DFT results

When Na4U3TiN8 (#5) is calculated with r2SCAN shifted to the HSE06 gap, the theoretical onset above band gap is 0.03 eV, the onset of direct absorption at 10 per μm is 2.42 eV, the direct absorption at 589 nm is 0.00 per μm and the efficiency of an ideal solar cell 0.5 μm thick by direct absorption is 13.4 %. We ran r2SCAN+rVV10 shifted to the HSE06 gap on C8H14ClGaN6S2 (#2) and found that its theoretical onset above band gap is 0.05 eV, its onset of direct absorption at 10 per μm is 2.36 eV, its direct absorption at 589 nm is 0.00 per μm and its efficiency of an ideal solar cell 0.5 μm thick by direct absorption is 14.2 %. When Sr6Bi3As (P21/c) is calculated with r2SCAN shifted to the HSE06 gap with spin–orbit coupling, the theoretical onset above band gap is 0.00 eV, the onset of direct absorption at 10 per μm is 1.59 eV, the direct absorption at 589 nm is 27 per μm and the efficiency of an ideal solar cell 0.5 μm thick by direct absorption is 15.3 %. We ran r2SCAN shifted to the HSE06 gap with spin–orbit coupling on IrNb3(PO4)6 (#146) and found that its theoretical onset above band gap is 0.01 eV, its onset of direct absorption at 10 per μm is 2.90 eV, its direct absorption at 589 nm is 6.4 per μm and its efficiency of an ideal solar cell 0.5 μm thick by direct absorption is 22.8 %. When Na2CuMnO4 (#10) is calculated with r2SCAN+U shifted to the HSE06 gap, the theoretical onset above band gap is 0.06 eV, the onset of direct absorption at 10 per μm is 2.31 eV, the direct absorption at 589 nm is 3.9 per μm and the efficiency of an ideal solar cell 0.5 μm thick by direct absorption is 21.9 %. We ran r2SCAN shifted to the HSE06 gap on AgCuZrSe3 (P21/m) and found that its theoretical onset above band gap is 0.46 eV, its onset of direct absorption at 10 per μm is 2.09 eV, its direct absorption at 589 nm is 10 per μm and its efficiency of an ideal solar cell 0.5 μm thick by direct absorption is 20.4 %. When Cs2VI5 (#42) is calculated with r2SCAN+U+rVV10 shifted to the HSE06 gap, the theoretical onset above band gap is 0.37 eV, the onset of direct absorption at 10 per μm is 2.83 eV, the direct absorption at 589 nm is 0.085 per μm and the efficiency of an ideal solar cell 0.5 μm thick by direct absorption is 14.6 %. When RbAuInCl6 (#5) is calculated with r2SCAN+rVV10 shifted to the HSE06 gap, the theoretical onset above band gap is 0.10 eV, the onset of direct absorption at 10 per μm is 3.50 eV, the direct absorption at 589 nm is 0.00 per μm and the efficiency of an ideal solar cell 0.5 μm thick by direct absorption is 5.4 %. We ran r2SCAN shifted to the HSE06 gap on Sr8RhSi2O14 (C2) and found that its theoretical onset above band gap is 0.61 eV, its onset of direct absorption at 10 per μm is 2.69 eV, its direct absorption at 589 nm is 0.12 per μm and its efficiency of an ideal solar cell 0.5 μm thick by direct absorption is 5.0 %. When Sr2CuRh3O8 (#8) is calculated with r2SCAN shifted to the HSE06 gap, the theoretical onset above band gap is 0.09 eV, the onset of direct absorption at 10 per μm is 1.07 eV, the direct absorption at 589 nm is 9.3 per μm and the efficiency of an ideal solar cell 0.5 μm thick by direct absorption is 28.2 %. When FeOsO4 (#109) is calculated with r2SCAN+U shifted to the HSE06 gap, the theoretical onset above band gap is 0.23 eV, the onset of direct absorption at 10 per μm is 2.03 eV, the direct absorption at 589 nm is 15 per μm and the efficiency of an ideal solar cell 0.5 μm thick by direct absorption is 26.2 %. When NaTlTiCl6 (#149) is calculated with r2SCAN+rVV10 shifted to the HSE06 gap, the theoretical onset above band gap is 0.20 eV, the onset of direct absorption at 10 per μm is 2.95 eV, the direct absorption at 589 nm is 0.00 per μm and the efficiency of an ideal solar cell 0.5 μm thick by direct absorption is 9.0 %. When Ba3In2O6 (#139) is calculated with r2SCAN shifted to the HSE06 gap, the theoretical onset above band gap is 0.75 eV, the onset of direct absorption at 10 per μm is 4.51 eV, the direct absorption at 589 nm is 0.00 per μm and the efficiency of an ideal solar cell 0.5 μm thick by direct absorption is 4.5 %. When CsCu(SO4)2 (#2) is calculated with r2SCAN shifted to the HSE06 gap, the theoretical onset above band gap is 0.04 eV, the onset of direct absorption at 10 per μm is 2.38 eV, the direct absorption at 589 nm is 0.00 per μm and the efficiency of an ideal solar cell 0.5 μm thick by direct absorption is 17.3 %. We ran r2SCAN+rVV10 shifted to the HSE06 gap on K2ZrSe3 (#63) and found that its theoretical onset above band gap is 0.06 eV, its onset of direct absorption at 10 per μm is 2.31 eV, its direct absorption at 589 nm is 2.6 per μm and its efficiency of an ideal solar cell 0.5 μm thick by direct absorption is 22.0 %. We ran r2SCAN+U shifted to the HSE06 gap on Na2TiO2F (#12) and found that its theoretical onset above band gap is 0.12 eV, its onset of direct absorption at 10 per μm is 2.95 eV, its direct absorption at 589 nm is 0.00 per μm and its efficiency of an ideal solar cell 0.5 μm thick by direct absorption is 10.7 %. When CeCrBO5 (C2/c) is calculated with r2SCAN+U shifted to the HSE06 gap, the theoretical onset above band gap is 0.03 eV, the onset of direct absorption at 10 per μm is 2.45 eV, the direct absorption at 589 nm is 2.5 per μm and the efficiency of an ideal solar cell 0.5 μm thick by direct absorption is 22.0 %. We ran r2SCAN shifted to the HSE06 gap on Fr2RuF6 (P-3m1) and found that its theoretical onset above band gap is 0.05 eV, its onset of direct absorption at 10 per μm is 6.25 eV, its direct absorption at 589 nm is 0.00 per μm and its efficiency of an ideal solar cell 0.5 μm thick by direct absorption is 2.4 %. We ran r2SCAN+rVV10 shifted to the HSE06 gap on Rb3Au2TlBi2 (#6) and found that its theoretical onset above band gap is 0.99 eV, its onset of direct absorption at 10 per μm is 1.37 eV, its direct absorption at 589 nm is 35 per μm and its efficiency of an ideal solar cell 0.5 μm thick by direct absorption is 0.6 %. When FrPbAs (R3m) is calculated with r2SCAN+rVV10 shifted to the HSE06 gap, the theoretical onset above band gap is 0.18 eV, the onset of direct absorption at 10 per μm is 1.59 eV, the direct absorption at 589 nm is 20 per μm and the efficiency of an ideal solar cell 0.5 μm thick by direct absorption is 22.2 %. When BaMnS2 (#129) is calculated with r2SCAN+rVV10 shifted to the HSE06 gap, the theoretical onset above band gap is 0.39 eV, the onset of direct absorption at 10 per μm is 3.02 eV, the direct absorption at 589 nm is 0.12 per μm and the efficiency of an ideal solar cell 0.5 μm thick by direct absorption is 13.4 %. When Eu3Ir2H12 (#164) is calculated with r2SCAN shifted to the HSE06 gap, the theoretical onset above band gap is 0.01 eV, the onset of direct absorption at 10 per μm is 1.96 eV, the direct absorption at 589 nm is 24 per μm and the efficiency of an ideal solar cell 0.5 μm thick by direct absorption is 24.8 %. We ran r2SCAN shifted to the HSE06 gap on Ti2Rh2BiSb (#6) and found that its theoretical onset above band gap is 0.63 eV, its onset of direct absorption at 10 per μm is 2.23 eV, its direct absorption at 589 nm is 2.2 per μm and its efficiency of an ideal solar cell 0.5 μm thick by direct absorption is 16.5 %. When SrGeSe2 (Pmc21) is calculated with r2SCAN+rVV10 shifted to the HSE06 gap, the theoretical onset above band gap is 0.06 eV, the onset of direct absorption at 10 per μm is 1.72 eV, the direct absorption at 589 nm is 17 per μm and the efficiency of an ideal solar cell 0.5 μm thick by direct absorption is 30.8 %.